Simulation summary

Crystal & Space group & Case & Functional & Remark & Surface energy [J m⁻²] & lab value \\
\hline
GeNiPdSi & No. 26 & (010) surface plane, 6.1 Å film & DFT-PBE & - & 1.40 & - \\
Mg2Zn3S3Se2 & R3m & (11-20) surface, 7.9 Å film & PW91 & doubtful: it includes the strain energy of another functional's geometry & 0.46 & - \\
C₂TaV & No. 123 & (110) surface plane, 6.5 Å film & DFT-PBEsol & - & 1.67 & - \\
L11 PtCu & R-3m & (11-20) surface, 8.2 Å film & MACE-MPA-0 (machine-learned potential) & - & 1.87 & - \\
hexagonal La₂O₃ & - & (0001) surface plane, 6.2 Å film & MACE-MPA-0 (machine-learned potential) & - & 0.64 & - \\
ordered Ge₀.₅Si₀.₅O₂ & No. 14 & (001) surface plane, 7.1 Å film & MACE-MPA-0+D3(BJ) (machine-learned potential) & - & 2.03 & - \\
omega-phase Ti & - & (0001) surface plane, 3.7 Å film & DFT-PBE & doubtful: it includes the strain energy of another functional's geometry & 1.85 & Ti (phase not stated): mean surface energy = 1.69 J/m² (at melting point) \\
GeSiW & No. 65 & (100) surface plane, 9.3 Å film & DFT-PBE & - & 1.85 & - \\
ordered Cd₀.₅Zn₀.₅Se & No. 26 & (010) surface plane, 21.6 Å film & DFT-PBEsol & - & 0.34 & - \\
AlCrMo & No. 107 & (110) surface plane, 8.7 Å film & SevenNet-l3i5 (machine-learned potential) & - & 1.95 & - \\
antifluorite GeMg₂ & - & (111) surface plane, 14.8 Å film & rSCAN & - & 0.63 & - \\
zircon-type O₄SiZr & - & (110) surface plane, 4.6 Å film & DFT-PBE & doubtful: it includes the strain energy of another functional's geometry & 1.07 & - \\
CoFe₃Ni₂ & No. 12 & (010) surface plane, 5.4 Å film & MEAM (force field) & - & 2.13 & - \\
ordered PbS₀.₅Te₀.₅ & No. 166 & (112̄0) surface plane, 6.7 Å film & DFT (LDA) & doubtful: it includes the strain energy of another functional's geometry & 0.70 & - \\
AlAs₃In₂ & No. 119 & (100) surface plane, 6.4 Å film & DFT (LDA) & doubtful: it includes the strain energy of another functional's geometry & 0.75 & - \\
ordered MgS₀.₅Se₀.₅ & No. 160 & (112̄0) surface plane, 6.1 Å film & DFT (r2SCAN) & doubtful: it includes the strain energy of another functional's geometry & 0.62 & - \\
AsFe₂Ga & No. 4 & (100) surface plane, 4.5 Å film & DFT (LDA) & doubtful & 1.58 & - \\
CuNiO₄ & No. 74 & (110) surface plane, 6.0 Å film & CHGNet 0.3.0 (machine-learned potential) & - & 0.52 & - \\
sphalerite (SZn) & - & (110) surface plane, 9.5 Å film & PBEsol+D3 & doubtful: it includes the strain energy of another functional's geometry & 0.77 & - \\
Bi₂NbO₈V & No. 119 & (100) surface plane, 11.1 Å film & DFT (r2SCAN) & - & 0.38 & - \\
B₂Fe₃Ni & No. 42 & (110) surface plane, 7.2 Å film & DFT-PBEsol & - & 2.88 & - \\
NbO₄W & No. 65 & (100) surface plane, 7.0 Å film & DFT-PBEsol & - & 1.48 & - \\
SnGeO4 & Cmmm & (100) surface, 12.9 Å film & PET-OMat-S+D3(BJ) (machine-learned potential) & - & 1.29 & - \\
AlN₃Sc₂ & No. 63 & (001) surface plane, 8.7 Å film & DFT-PBEsol & doubtful: it includes the strain energy of another functional's geometry & 1.17 & - \\
O₂Ti(B) & No. 12 & (100) surface plane, 5.8 Å film & DFT-PBEsol & - & 0.48 & TiO2 (rutile, P42/mnm): mean surface energy = 2.2 J/m² (anhydrous surface) \\
CeNa₂Se₄Y & No. 12 & (010) surface plane, 4.2 Å film & SevenNet-0+D3(BJ) (machine-learned potential) & - & 0.77 & - \\
MnZn & No. 221 & (110) surface plane, 10.4 Å film & DFT (LDA) & doubtful: it includes the strain energy of another functional's geometry & 2.02 & - \\
ilmenite-type NiO₃Ti & - & (0001) surface plane, 13.6 Å film & DFT-PBEsol & - & 1.50 & - \\
beta-AlNi & - & (110) surface plane, 22.3 Å film & DFT (LDA) & - & 1.92 & - \\
Hf5NbC6 & C2/m & (010) surface, 4.9 Å film & PW91 & doubtful: it includes the strain energy of another functional's geometry & 3.69 & - \\
FeNi & No. 51 & (001) surface plane, 17.2 Å film & PET-OMat-S (machine-learned potential) & - & 2.06 & - \\
BaHfO₂ & No. 160 & (112̄0) surface plane, 5.6 Å film & DFT-PBE & - & 0.05 & - \\